compound  space group  method  hyperbolic window width [eV]  mean interband ε″ (800–2500 nm)
hexagonal Sr2Au6Si3  No. 189  DFT-r2SCAN  0.00  32
rhombohedral Sr3CaY3Se8  No. 166  r2SCAN+rVV10  0.00  0.36
hexagonal Ta2BS  No. 194  DFT-r2SCAN  0.00  29
tetragonal Y2Au2Zn  No. 127  DFT-r2SCAN  0.00  34